Simulation summary

| Crystal | Symmetry | Functional | Volume per atom [Å³/atom] |
|---|---|---|---|
| ordered InP$_{0.5}$As$_{0.5}$ | No. 5 | DFT-PBE | 28.0 |
| WTeMo$_2$O$_{12}$ | No. 107 | SevenNet-l3i5 (machine-learned potential) | 14.3 |
| Au2AlSn | P-6m2 | PW91 | 21.3 |
| ordered AlP$_{0.5}$Sb$_{0.5}$ | No. 115 | PBE+D3(BJ) | 24.3 |